Relaxed structures from a DFT study of these cases:
- cleavage on the (211) plane of LiF (Fm-3m)
- the (211) surface of LiF (Fm-3m)

They can include metastable forms, forms that only their symmetry keeps from distorting, and reference structures, such as a clean host or a free molecule. Many lattices were held, and may come from another functional. Learned potentials proposed many of the starting structures, and made any amorphous part.

A slab (19 F and 19 Li atoms), relaxed in r2SCAN with the first 10 atoms held:
38
Lattice="2.821 0 0 0 6.9099 0 0 0 27.2" pbc="T T F"
Li 0 2.303 11.95
F 0 5.758 11.95
Li 1.41 0 12.765
F 1.41 3.455 12.765
F 0 1.152 13.579
Li 0 4.607 13.579
Li 1.41 2.303 14.393
F 1.41 5.758 14.393
Li 0 0 15.208
F 0 3.455 15.208
F 1.41 1.324 6.332
Li 1.41 4.804 6.562
Li 0 2.114 7.061
F 0 5.724 7.052
Li 1.41 0.115 7.719
F 1.41 3.512 7.826
F 0 1.156 8.73
Li 0 4.629 8.767
Li 1.41 2.287 9.507
F 1.41 5.752 9.508
Li 0 0.007 10.305
F 0 3.457 10.315
F 1.41 1.156 11.144
Li 1.41 4.616 11.148
F 1.41 1.148 16.014
Li 1.41 4.597 16.01
F 0 5.757 16.843
Li 0 2.297 16.854
Li 1.41 0.016 17.651
F 1.41 3.461 17.65
F 0 1.148 18.428
Li 0 4.584 18.391
F 1.41 5.701 19.332
Li 1.41 2.188 19.439
Li 0 0.19 20.097
F 0 3.489 20.106
Li 1.41 4.409 20.596
F 1.41 0.979 20.826

A slab (19 F and 19 Li atoms), relaxed in r2SCAN with the first 10 atoms held:
38
Lattice="2.821 0 0 0 6.9099 0 0 0 27.2" pbc="T T F"
Li 0 2.304 11.95
F 0 5.759 11.95
Li 1.411 0 12.765
F 1.411 3.455 12.765
F 0 1.152 13.579
Li 0 4.607 13.579
Li 1.411 2.304 14.393
F 1.411 5.759 14.393
Li 0 0 15.208
F 0 3.455 15.208
Li 0.022 0.287 5.839
F 1.433 1.356 6.055
F 0.021 5.969 7.066
Li 0.021 2.437 7.159
F 1.432 3.459 7.869
Li 1.434 6.875 7.994
Li 0.027 4.662 8.512
F 0.021 1.194 8.659
Li 1.434 2.362 9.522
F 1.429 5.773 9.505
F 0.017 3.462 10.319
Li 0.022 6.905 10.342
F 1.42 1.152 11.124
Li 1.433 4.606 11.109
F 1.404 1.163 16.034
Li 1.386 4.62 16.048
Li 2.815 2.327 16.816
F 2.802 5.777 16.842
Li 1.383 6.896 17.64
F 1.398 3.472 17.65
F 2.802 1.154 18.504
Li 2.794 4.605 18.637
Li 1.391 2.387 19.178
F 1.383 5.805 19.296
Li 2.789 6.83 20.012
F 2.802 3.297 20.098
F 1.397 1.004 21.112
Li 2.807 2.074 21.33

A slab (38 F and 38 Li atoms), relaxed in r2SCAN with the first 20 atoms held:
76
Lattice="5.6419 0 0 0 6.9099 0 0 0 27.2" pbc="T T F"
Li 0 2.304 11.95
Li 2.821 2.304 11.95
F 0 5.759 11.95
F 2.821 5.759 11.95
Li 1.411 0 12.765
Li 4.232 0 12.765
F 1.411 3.455 12.765
F 4.232 3.455 12.765
F 0 1.152 13.579
F 2.821 1.152 13.579
Li 0 4.607 13.579
Li 2.821 4.607 13.579
Li 1.411 2.304 14.393
Li 4.232 2.304 14.393
F 1.411 5.759 14.393
F 4.232 5.759 14.393
Li 0 0 15.208
Li 2.821 0 15.208
F 0 3.455 15.208
F 2.821 3.455 15.208
Li 0 0.225 5.858
Li 2.821 0.225 5.858
F 1.411 1.294 6.08
F 4.232 1.294 6.08
F 0 5.914 7.09
F 2.821 5.914 7.09
Li 0 2.383 7.178
Li 2.821 2.383 7.178
F 1.411 3.411 7.888
F 4.232 3.411 7.888
Li 1.411 6.827 8.01
Li 4.232 6.827 8.01
Li 0 4.616 8.545
Li 2.821 4.616 8.545
F 0 1.15 8.679
F 2.821 1.15 8.679
Li 1.411 2.331 9.531
Li 4.232 2.331 9.531
F 1.411 5.745 9.528
F 4.232 5.745 9.528
F 0 3.443 10.322
F 2.821 3.443 10.322
Li 0 6.895 10.352
Li 2.821 6.895 10.352
F 1.411 1.144 11.132
F 4.232 1.144 11.132
Li 1.411 4.596 11.12
Li 4.232 4.596 11.12
F 1.411 1.16 16.026
F 4.232 1.16 16.026
Li 1.411 4.618 16.038
Li 4.232 4.618 16.038
Li 0 2.319 16.806
Li 2.821 2.319 16.806
F 0 5.771 16.836
F 2.821 5.771 16.836
F 1.411 3.469 17.63
F 4.232 3.469 17.63
Li 1.411 6.883 17.627
Li 4.232 6.883 17.627
F 0 1.154 18.479
F 2.821 1.154 18.479
Li 0 4.598 18.614
Li 2.821 4.598 18.614
Li 1.411 2.387 19.149
Li 4.232 2.387 19.149
F 1.411 5.803 19.27
F 4.232 5.803 19.27
Li 0 6.831 19.98
Li 2.821 6.831 19.98
F 0 3.3 20.068
F 2.821 3.3 20.068
F 1.411 1.011 21.078
F 4.232 1.011 21.078
Li 0 2.08 21.3
Li 2.821 2.08 21.3

A slab (38 F and 38 Li atoms), relaxed in r2SCAN with the first 16 atoms held:
76
Lattice="5.6419 0 0 0 6.9099 0 0 0 28" pbc="T T F"
Li 1.411 0 12.765
Li 4.232 0 12.765
F 1.411 3.455 12.765
F 4.232 3.455 12.765
F 0 1.152 13.579
F 2.821 1.152 13.579
Li 0 4.607 13.579
Li 2.821 4.607 13.579
Li 1.411 2.304 14.393
Li 4.232 2.304 14.393
F 1.411 5.758 14.393
F 4.232 5.758 14.393
Li 0 0 15.208
Li 2.821 0 15.208
F 0 3.455 15.208
F 2.821 3.455 15.208
F 2.829 3.62 5.626
Li 1.552 4.68 6.412
Li 4.105 4.678 6.42
F 0.006 5.706 6.974
Li 2.825 2.593 7.143
F 2.828 5.891 7.108
F 1.449 3.555 7.941
F 4.201 3.552 7.944
Li 1.382 6.856 7.948
Li 4.271 6.86 7.948
F 2.827 1.21 8.521
F 0.006 1.071 8.68
Li 0.002 4.544 8.68
Li 2.825 4.638 8.794
Li 1.373 2.307 9.428
Li 4.278 2.307 9.433
F 1.421 5.775 9.535
F 4.233 5.776 9.535
Li 0.012 0.002 10.335
F 0.005 3.447 10.324
F 2.826 3.453 10.339
Li 2.83 0.007 10.359
F 1.424 1.153 11.115
F 4.23 1.152 11.116
Li 1.411 4.597 11.143
Li 4.242 4.596 11.146
Li 0.01 2.304 11.938
Li 2.826 2.315 11.932
F 0.004 5.759 11.956
F 2.824 5.76 11.957
F 1.408 1.15 16.015
F 4.228 1.151 16.016
Li 1.405 4.596 16.04
Li 4.222 4.606 16.034
Li 2.821 2.313 16.829
Li 5.631 2.314 16.826
F 0.002 5.758 16.856
F 2.808 5.757 16.857
F 1.406 3.458 17.633
F 4.227 3.463 17.648
Li 1.402 6.903 17.613
Li 4.22 6.908 17.637
F 2.811 1.135 18.437
F 5.641 1.135 18.437
Li 2.859 4.603 18.545
Li 5.596 4.603 18.539
Li 1.407 2.272 19.178
Li 4.23 2.366 19.292
F 4.226 5.84 19.292
F 1.405 5.701 19.451
Li 2.85 0.054 20.024
Li 5.603 0.051 20.024
F 0.031 3.358 20.028
F 2.783 3.355 20.032
Li 1.407 4.317 20.829
F 1.404 1.019 20.864
F 4.226 1.204 20.998
Li 0.127 2.232 21.552
Li 2.68 2.23 21.56
F 1.403 3.29 22.346

A slab (38 F and 38 Li atoms), relaxed in r2SCAN with the first 16 atoms held:
76
Lattice="5.6419 0 0 0 6.9099 0 0 0 28" pbc="T T F"
Li 1.411 0 12.765
Li 4.232 0 12.765
F 1.411 3.455 12.765
F 4.232 3.455 12.765
F 0 1.152 13.579
F 2.821 1.152 13.579
Li 0 4.606 13.579
Li 2.821 4.606 13.579
Li 1.411 2.303 14.393
Li 4.232 2.303 14.393
F 1.411 5.758 14.393
F 4.232 5.758 14.393
Li 0 0 15.208
Li 2.821 0 15.208
F 0 3.455 15.208
F 2.821 3.455 15.208
Li 0.021 0.242 5.758
F 1.376 1.26 6.322
F 4.297 1.255 6.318
Li 2.838 2.232 7.048
Li 0.008 2.396 7.139
F 0.022 5.931 7.074
Li 1.332 0.137 7.92
Li 4.345 0.132 7.917
F 1.447 3.447 7.91
F 4.217 3.451 7.908
Li 0.013 4.655 8.483
F 2.836 1.1 8.68
F 0.013 1.201 8.776
Li 2.83 4.473 8.753
F 1.448 5.766 9.443
F 4.216 5.763 9.44
Li 1.408 2.334 9.531
Li 4.251 2.337 9.53
F 2.828 3.439 10.35
F 0.006 3.467 10.348
Li 0.012 6.906 10.333
Li 2.835 6.901 10.308
F 1.423 1.141 11.143
F 4.235 1.144 11.144
Li 1.398 4.602 11.123
Li 4.249 4.605 11.124
Li 0.012 2.305 11.949
F 0.004 5.762 11.937
F 2.824 5.753 11.938
Li 2.827 2.295 11.962
F 4.228 1.147 16.035
F 1.408 1.157 16.034
Li 1.404 4.614 16.01
Li 4.22 4.605 16.023
Li 2.834 2.307 16.849
Li 5.625 2.305 16.848
F 2.809 5.769 16.829
F 5.639 5.765 16.828
Li 4.22 0.003 17.639
F 4.225 3.442 17.624
F 1.404 3.471 17.622
Li 1.396 0.009 17.664
Li 2.824 4.576 18.442
Li 5.622 4.573 18.442
F 0.016 1.146 18.532
F 2.783 1.143 18.529
Li 1.401 2.436 19.219
F 4.219 5.708 19.196
F 1.396 5.81 19.292
Li 4.218 2.254 19.489
F 0.015 3.458 20.064
F 2.785 3.462 20.062
Li 2.9 6.773 20.052
Li 5.528 6.778 20.055
Li 4.224 4.514 20.833
F 4.21 0.979 20.898
Li 1.394 4.678 20.924
F 2.855 5.649 21.65
F 5.576 5.654 21.654
Li 4.211 6.667 22.214
